* RaRhF5 in Immm: r2SCAN electron mass (along a) 0.28 m_e, electron mass (along b) 6.0 m_e, electron mass (along c) 10 m_e
* UOICl in R3m, No. 160: r2SCAN+rVV10 electron mass (in the ab plane) 3.2 m_e